Simulation summary

Compound & Space group & Case & Functional & Remark & Result \\
\hline
Mg₂Ge (magnesium germanide) & P6̄2m & (101̄0) slab, t_film = 12.3 Å & rVV10 & - & electron work function 3.80 eV \\
SnHf₂S₅Se & - & free-standing 2D crystal & MS-B86bl & - & calculated maximum gap around the Fermi energy 1.062 eV; calculated HOMO-LUMO energy gap ΔE_HL 1.062 eV \\
Fe4Ir2GaGe & P-4m2 & Pb substituting for Ga, 1 in 4 & r2SCAN & doubtful & total spin magnetic moment of the cell 45.25 μ_B \\
(100)-oriented RuHf₂Si₂ surface & P4/mbm & t_film = 9.4 Å & r2SCAN & - & surface energy γ 2.44 J m-2 \\
VHf₂S₃Se₃ & P1 & neutral Hf monovacancy (next to 3 S and 3 Se), 36-atom simulation cell & PBEsol+DMFT & - & largest long-lived d-shell local moment in the paramagnetic state 0.273 μ_B; instantaneous d-shell moment (maximum over sites) 1.819 μ_B \\
(100)-oriented AlNaSi surface & P4/nmm & t_film = 10.3 Å & r2SCAN & - & surface energy γ 0.72 J m-2 \\
Mg2Rh6C & Fm-3m & (111) surface, 13.6 Å film & HSE06 & doubtful: it includes the strain energy of another functional's geometry & surface energy γ 1.95 J m-2 \\
(110)-oriented Sn₃Pd₄Mg₂ surface & C2/m & t_film = 7.8 Å & HSE06 & - & density of states within about 0.2 eV of the Fermi energy 0.333 states/eV per atom \\
Co₂Yb & Fd3̄m & neutral Co-on-Yb antisite, 24-atom cell, Co-rich growth conditions & AM05 & doubtful: it includes the strain energy of another functional's geometry & formation energy 1.29 eV \\
(100)-oriented In₆P₅As surface & C2 & t_film = 6.3 Å & LDA & doubtful: it includes the strain energy of another functional's geometry & surface energy γ 0.81 J m-2 \\
SnAg₅Au₆ & - & thin (010)-oriented layer, thickness ≈ 9 Å, indexed as {11-20} in the underlying hexagonal cell, Cu substituted for the outermost Ag & HSE12 & - & density of states within about 0.2 eV of the Fermi energy 0.213 states/eV per atom \\
CaBaN₄ & C2 & neutral Ca monovacancy, pure-element reservoirs, 24-atom supercell & PET-MAD-S 1.6 (machine-learned potential) & - & formation energy 2.84 eV \\
(112̄0)-oriented InKSbH surface & R3m & t_film = 9.1 Å & r2SCAN+D3(BJ) & - & VBM depth below vacuum 4.16 eV \\
(110)-oriented Pd₄RuSc₅ surface & P4/mmm & t_film = 9.1 Å & HSE03 & - & calculated electronic band gap 0.00 eV \\
(100)-oriented Al₂InAs₃ surface & Pmn2₁ & t_film = 4.1 Å & HSE06 & - & calculated electronic band gap 2.50 eV \\
CaNbO3 & R3c & (11-20) surface, 5.6 Å film & PBEsol & - & density of states within about 0.2 eV of the Fermi energy 0.545 states/eV per atom \\
BaCaGa & P4/nmm & - & PBEsol & - & density of states within about 0.2 eV of the Fermi energy 1.685 states/eV per atom; arithmetic mean of the Voigt and Reuss shear moduli 7.38 GPa; Young's modulus (Voigt–Reuss–Hill average) 19.87 GPa; stiffness matrix element C11 29.68 GPa; stiffness matrix element C12 19.58 GPa; stiffness matrix element C13 16.93 GPa \\
Ti2C & P-3m1 & (11-20) surface, 9.1 Å film & rev-vdW-DF2 & - & density of states within about 0.2 eV of the Fermi energy 1.023 states/eV per atom \\
Ag2ClBr & I-42d & (110) surface, 8.5 Å film & MS2 & - & electron affinity 4.68 eV \\
Y6AlTe2 & P-62m & (10-10) surface, 14.2 Å film & HISS & - & density of states within about 0.2 eV of the Fermi energy 0.700 states/eV per atom \\
(110)-oriented VMgO₃ surface & Cmcm & t_film = 4.7 Å & LDA & - & VBM depth below vacuum 4.77 eV \\
(010)-oriented FeGeOS surface & P2₁2₁2₁ & t_film = 7.2 Å & HISS & - & magnetization M 0.75 μ_B/atom \\
GaInTe₂ & - & neutral Ga monovacancy in a sheet, 36-atom simulation cell & LDA & doubtful & electron work function 5.26 eV \\
PdMnP & P31m & neutral P monovacancy (3-fold site), pure-element reservoirs, 27-atom supercell & HSE06 & doubtful: it includes the strain energy of another functional's geometry & formation energy 0.07 eV \\
Zn3Ga2Si3N8 & Cmm2 & neutral N vacancy (next to 1 Ga, 1 Si and 2 Zn), 32-atom cell, from the pure elements & MACE-MPA-0+D3(BJ) (machine-learned potential) & - & formation energy 2.48 eV \\
(110)-oriented AuRu₂Ti₃ surface & P4/mmm & t_film = 8.6 Å & vdW-DF2 & doubtful: it includes the strain energy of another functional's geometry & surface energy γ 1.52 J m-2 \\
Ir₂InYO₇ & Imma & - & r2SCAN & - & density of states within about 0.4 eV of the Fermi energy 0.424 states/eV per atom; arithmetic mean of the Voigt and Reuss shear moduli 99.73 GPa; Young's modulus (Voigt–Reuss–Hill average) 259.6 GPa; frequency of the highest optical mode at Γ in the computed cell 743.9 cm⁻¹; excess enthalpy over a mechanical mixture of Fd3̄m Y₂Ir₂O₇ and Fd3̄m In₂Ir₂O₇ -7.520 meV per atom; Poisson's ratio ν_H in the Hill approximation 0.302 \\
Heusler GaCo₂Fe & - & Zr atom occupying a Ga lattice site, on 1 of 8 sublattice sites & r2SCAN & - & substitutional energy 0.72 eV \\
(101̄0)-oriented SnHgCa surface & P6₃mc & t_film = 4.2 Å & PBEsol & - & surface energy γ 0.89 J m-2 \\
D03 Fe3Ga & Fm-3m & Ru substituting for Fe (next to 8 Fe), 1 in 24 & LDA (VWN) & - & density of states within about 0.4 eV of the Fermi energy 1.118 states/eV per atom; spin polarization near the Fermi level -14.13 %; total spin magnetic moment of the cell 44.3 μ_B; max. atomic spin moment m_s 2.372 μ_B \\
(110)-oriented fluorite neptunium dioxide surface & - & t_film = 9.4 Å & r2SCAN & - & surface energy γ 1.38 J m-2 \\
ZrTi4N2 & R-3m & W substituting for Ti (site 2 of 2), 1 in 16 & r2SCAN & - & a-axis lattice constant 3.002 Å; c-axis length 37.21 Å; average bond length at the dopant site (3 nearest neighbors) 2.094 Å; volumetric strain based on volume per atom -0.468 % \\